[r2SCAN] Au3 Mg2 Sc2 (space group R-3m): avg. Bader charge (Sc) = 1.62 e, avg. Bader charge (Mg) = 1.56 e, avg. Bader charge (Au) = -2.12 e
[r2SCAN+U+rVV10 shifted to the HSE06 gap] Br4 Cs1 Ni1 Tl1 (space group P21/m): energy at which direct absorption first reaches 1 per micrometre = 3.15 eV, calculated onset–gap separation (E_onset − E_gap) = 0.23 eV, energy at which direct absorption first reaches 10 per micrometre = 5.20 eV, direct-transition absorption coefficient α(589 nm) = 0.00 per μm, η_max of an ideal 0.5 μm thick solar cell (direct transitions only) = 3.1 %
[r2SCAN] Pt9ZnGa2 (space group P4/mmm): ε″ (interband, 3 eV) = 15, ε″ (interband, 5 eV) = 5.9
[r2SCAN] In1 Rh1 Zr1 (space group P-62m): G-modulus = 28.7 GPa, elastic modulus = 80.3 GPa, Poisson's ratio ν = 0.40, calculated density = 9.09 g/cc, incompressibility K = 120 GPa, elastic anisotropy index Aᵁ = 6.7
[r2SCAN] Ir1 La1 O1 Sb1 (space group P4/nmm), Mössbauer signal from 193Ir nuclei: δ_IS (Ir, rel. to Ir metal) = -1.02 mm/s
[r2SCAN] Hf6BBi2 (space group P-62m): Hf 5d contribution to N(E_F) in states per eV per Hf atom = 0.39, B 2p contribution to N(E_F) in states per eV per B atom = 0.040, Bi 6s contribution to N(E_F) in states per eV per Bi atom = 0.002, Bi 6p contribution to N(E_F) in states per eV per Bi atom = 0.075
[r2SCAN] Bi1 Pd2 Zr2 (space group P4/mbm): nearest-neighbour spacing d(Pd–Pd) = 2.67 Å, shortest Zr–Pd distance = 2.84 Å, shortest Pd–Bi distance = 2.91 Å
[HSE06] Ag2 Sn1 Te4 Tl2 (space group Fmm2): calculated band gap E_g = 0.9 eV
[r2SCAN] La2 Pt3 Sn1 (space group P63/mmc): reflectance dip wavelength = 550 nm, reflectivity at the dip = 45 %
[r2SCAN] SrIrSi2 (space group Cmcm): Ir 5d orbital occupancy per atom = 8.3, iridium 5d band centre (filled states only, Fermi level at zero) = -3.16 eV, Si 3p orbital occupancy per atom = 3.0, silicon 3p band centre (filled states only, Fermi level at zero) = -3.40 eV
[r2SCAN] Ag4 F3 S1 (space group P2/c): formation enthalpy = -0.9 eV atom⁻¹
[r2SCAN] Ir2 Mg1 Mo1 (space group P4/mmm) (remark: metallic, and in good metals electrons carry most of the heat): ratio of bulk to shear moduli (K/G) = 1.68, compressional wave velocity = 5.15 km s⁻¹, shear wave velocity = 2.97 km s⁻¹, average sound velocity = 3.30 km s⁻¹, Θ_D = 399 K, minimum phonon thermal conductivity = 1.0 W m⁻¹ K⁻¹